r²SCAN on r²SCAN+rVV10 geometries gives reacted HCl (split into Cl (on Ge) and H2O (with OH from the slab, with no bond to the surface)) on Ge(100)-(2×1), with one OH and one H on each dimer, and every OH on the same side of the row (coverage 0.78 per nm²) (remark: other products may be lower) a shift of the vacuum level by the adsorbate (relative to the adsorbate-free surface) of 0.11 eV.
r²SCAN on HSE06 geometries predicts that substitutional gold in cubic diamond (carbon) (charge -2, spin 1/2, about Cs symmetry, nucleus: Au with 7 C at 1.91 to 2.53 Å, part of the defect, 1.92 Å from the atom with the most spin) (remark: transition-metal guests' couplings missed their lab check; the orbital term is left out, and may be large) has an isotropic ¹⁹⁷Au hyperfine coupling a of -49.8 MHz and an axial ¹⁹⁷Au hyperfine coupling b (A∥ = a + 2b) of 36.3 MHz.
LAK on r²SCAN geometries predicts that a Ga atom (bonded to 4 O; 3.70 Å from the defect) at an O vacancy with one H 4.3 Å away (charge +1; as H on metal; the missing O was bonded to 1 In and 2 Ga; the metals nearest to the vacant site are Ga at 1.9 Å, In at 2.0 Å, Ga at 2.3 Å, In at 2.9 Å and Ga at 3.5 Å) in amorphous In-Ga oxide (In:Ga = 1:2) (remark: such values missed their lab check; a learned potential made the glass) has a quadrupole coupling C_Q of ⁷¹Ga of -14.4 MHz.
r²SCAN gives interstitial hydrogen in amorphous tin zinc oxide (Sn:Zn = 1:1) (charge +1, H bonded to an O whose neighbours are Zn at 2.05 Å, Zn at 2.12 Å, Sn at 2.21 Å, next O at 1.7 Å from the H) (remark: a learned potential made the glass; this method's wavenumbers just missed their lab check) a harmonic O-H stretch wavenumber of 3193 cm-1, a O-H bond length of 0.992 Å and a Bader charge of H of 0.61 e.